a single Fe adatom on Mo(211)
functional: r2SCAN+rVV10
remark: the slab's magnetism may be an artefact
minimum adatom–Mo distance at the TS of the lowest-barrier hop: 2.41 angstrom
hTS of the easiest hop (zero at the clean surface's outermost atom): 1.20 angstrom
Bader partial charge at the lowest-barrier hop's transition state: -0.01 e
adatom spin moment magnitude (Hirshfeld) at the lowest-barrier hopping saddle point: 3.16 Bohr magnetons